Calculated properties

An H atom (of a hydroxyl; nearest O at 1.001 and 1.67 Å; its O has In at 2.09 Å (which has 5 O), Zn at 2.09 Å (4 O), In at 2.27 Å (6 O)) at interstitial H (charge +1; as a hydroxyl; nearest metals In at 2.4 Å, In at 2.7 Å, Zn at 2.8 Å, Ga at 2.8 Å and In at 2.9 Å) in amorphous InGaZnO4 was studied in DFT-r2SCAN (remark: such values missed their lab check, which had only other elements; a learned potential made the glass), where its quadrupole coupling C_Q of ²H equals 0.193 MHz and its field-gradient asymmetry η equals 0.07.

Within RPBE-D3//r2SCAN+rVV10, AsMe3 adsorbed on α-cristobalite SiO2(101) with 4.9 single silanols per nm² (coverage 0.61 per nm², intact) (remark: the same calculation in r2SCAN+rVV10 missed its lab check) is found to have an adsorption energy (negative if bound) of -0.52 eV.

Within PBEsol at r2SCAN's lattice, C on Si's site next to a vacancy of Si in diamond cubic Si [Fd-3m] (charge -2, C1 but nearly Cs symmetry, local vibrational mode: the highest of 2) (remark: the ground state's spin is unsure) is found to have a harmonic wavenumber (64-site cell, one k-point) of 774 cm-1.

Within transition-state theory on PBEsol, an individual Ru ad-atom on Ru(0001) whose topmost layer has one in four atoms replaced by Pb (remark: not checked against measurements; the adatom is metastable, as it's lower once it enters or rearranges the surface; the added element's arrangement is assumed; the prefactor is assumed, and may be tenfold off) is found to have a rate per path of exchange with a surface atom (25 °C) of 1.2e-11 s⁻¹, a rate per path of exchange with a surface atom (100 °C) of 6.5e-07 s⁻¹, a rate per path of exchange with a surface atom (250 °C) of 0.16 s⁻¹ and a rate per path of exchange with a surface atom (400 °C) of 160 s⁻¹.

Within RPA+rSE@PBEsol//r2SCAN+rVV10, SiMe3(NMe2) adsorbed on amorphous HfO2 with 6.7 OH per nm² (coverage 0.84 per nm², intact) (remark: not checked against measurements; one small patch, and a learned potential made the glass) is found to have an adsorption energy (negative if bound) of -1.21 eV.